Computed values

When the etch step Cl2(g) → Cl (on a further Si) + Cl (on the site's own Si and its neighbour H), with the surface's Si-H (the named bond) parted (the first reaction of Cl2 near the Si-H end group's bond of (*Si)(*SiH)2SiH) on (110)-oriented silicon in which every top surface atom carries one H atom (in-plane cell area of 1.25 nm²) is calculated with transition-state theory on rev-vdW-DF2//r²SCAN+rVV10 (remark: r2SCAN+rVV10 missed its lab check on barriers; a lower path may exist; another bond may react more easily), the log10 of the reaction rate per free site in s⁻¹ from the gas phase at 1 Torr and 25 °C is 2.7, the log10 of the reaction rate per free site in s⁻¹ from the gas phase at 1 Torr and 250 °C is 2.8, the log10 of the reaction rate per free site in s⁻¹ from the gas phase at 1 Torr and 600 °C is 3.1, the log10 of the elementary-step rate constant in s⁻¹ from the adsorbed state at T = 25 °C is 8.9 and the log10 of the elementary-step rate constant in s⁻¹ from the adsorbed state at T = 250 °C is 10.4. When the etch step (*Si)GeF3 + HF(g) → *SiH + GeF4(g) (HF breaking the last Ge-Si back bond; once the site has reacted with 2 HF) on Si0.5Ge0.5(100)-(2×1) with its dimer atoms each bearing one H (initial bond lengths at one Ge site: Ge–F 1.72, 1.74, 1.74 Å, Ge–Si 2.39 Å, cell area 1.22 nm²) is calculated with transition-state theory on ωB97M-V//r²SCAN+rVV10 with a CCSD(T) cluster correction (remark: r2SCAN+rVV10 missed its lab check on barriers; a lower path may exist; one random arrangement of the alloy), the log10 of the reaction rate per free site (s⁻¹) from the gas at 1 Torr and 25 °C is -30.8, the log10 of the reaction rate per free site (s⁻¹) from the gas at 1 Torr and 250 °C is -16.5, the log10 of the reaction rate per free site (s⁻¹) from the gas at 1 Torr and 600 °C is -8.7, the log10 k_ads→TS (s⁻¹) at 25 °C, adsorbed state as reactant is -26.4, the log10 k_ads→TS (s⁻¹) at 250 °C, adsorbed state as reactant is -9.9 and the log10 k_ads→TS (s⁻¹) at 600 °C, adsorbed state as reactant is -1.1. We ran transition-state theory on HSE06-D3(BJ)//r²SCAN+rVV10 on the etch step (*O)2Si(OH)2 + COF2(g) → (*O)2SiF(OH) + COF(OH)(g) (COF2 replacing OH) on α-quartz SiO2(0001) with 9.7 geminal OH groups per nm² (cell area 1.44 nm²) (remark: r2SCAN+rVV10 missed its lab check on barriers) and found that its log10 of the reaction rate per free site (s⁻¹) from the gas at 1 Torr and 25 °C is -15.6, its log10 of the reaction rate per free site (s⁻¹) from the gas at 1 Torr and 250 °C is -8.9, its log10 of the reaction rate per free site (s⁻¹) from the gas at 1 Torr and 600 °C is -5.2, its log10 k_ads→TS (s⁻¹) at 25 °C, adsorbed state as reactant is -8.4 and its log10 k_ads→TS (s⁻¹) at 250 °C, adsorbed state as reactant is -0.4. When the etch step (*N)2(*NH)SiF + HF(g) → (*N)(*NH)SiF2 + *NH (HF breaking the Si-N back bond (to *N), with a neighbouring group of the surface as the proton's relay) on (0001) surface of β-Si3N4 with 6.0 NH2 nm⁻² and 6.0 NH nm⁻² (cell area 1.50 nm²) is calculated with transition-state theory on RPBE//r²SCAN+rVV10 (remark: r2SCAN+rVV10 missed its lab check on barriers), the log10 of the reaction rate per free site (s⁻¹) from the gas at 1 Torr and 250 °C is -15.4, the log10 of the reaction rate per free site (s⁻¹) from the gas at 1 Torr and 600 °C is -8.3, the log10 k_ads→TS (s⁻¹) at 25 °C, adsorbed state as reactant is -25.0, the log10 k_ads→TS (s⁻¹) at 250 °C, adsorbed state as reactant is -8.9 and the log10 k_ads→TS (s⁻¹) at 600 °C, adsorbed state as reactant is -0.3. We ran transition-state theory on rev-vdW-DF2//r²SCAN+rVV10 on the etch step CH3F(g) → CH3 (on 1 Ge) + F (on 1 Ge) (CH3F breaking its C-F bond) on bare Ge(100), with buckled dimers (p(2×2)) (1.28 nm² cell) (remark: not checked against measurements) and found that its log10 of the reaction rate per free site (s⁻¹) from the gas at 1 Torr and 25 °C is -1.6, its log10 of the reaction rate per free site (s⁻¹) from the gas at 1 Torr and 250 °C is -0.1, its log10 of the reaction rate per free site (s⁻¹) from the gas at 1 Torr and 600 °C is 1.0, its log10 k_ads→TS (s⁻¹) at 25 °C, adsorbed state as reactant is 4.3, its log10 k_ads→TS (s⁻¹) at 250 °C, adsorbed state as reactant is 7.6 and its log10 k_ads→TS (s⁻¹) at 600 °C, adsorbed state as reactant is 9.4. When the reaction SiH2Cl2(g) + H* → SiH2Cl* + HCl(g) (exchange with a surface group; the two bonds swap partners) at a surface C atom on SiC (4H polytype, (000-1) face, H-covered) (simulation cell of area 0.98 nm²) is calculated with transition-state theory on rev-vdW-DF2//r²SCAN+rVV10 (remark: not checked against measurements), the log10 of the reaction rate per free site (s⁻¹) from the gas phase at 1 Torr and 1100 °C is -5.9, the log10 of the reaction rate per free site (s⁻¹) from the gas phase at 1 Torr and 1350 °C is -4.6 and the log10 of the reaction rate per free site (s⁻¹) from the gas phase at 1 Torr and 1600 °C is -3.7. When the etch step HBr(g) → Br (on 1 Mo) + H (on 2 Mo) (HBr splitting its H-Br bond, starting over Mo and S) on monolayer MoS2, with one top S in 16 missing (1.40 nm² cell) is calculated with transition-state theory on HSE06-D3(BJ)//r²SCAN+rVV10 (remark: not checked against measurements), the log10 of the reaction rate per free site (s⁻¹) from the gas at 1 Torr and 25 °C is 0.3, the log10 of the reaction rate per free site (s⁻¹) from the gas at 1 Torr and 250 °C is 1.6, the log10 of the reaction rate per free site (s⁻¹) from the gas at 1 Torr and 600 °C is 2.4, the log10 k_ads→TS (s⁻¹) at 25 °C, adsorbed state as reactant is 3.4, the log10 k_ads→TS (s⁻¹) at 250 °C, adsorbed state as reactant is 7.3 and the log10 k_ads→TS (s⁻¹) at 600 °C, adsorbed state as reactant is 9.4.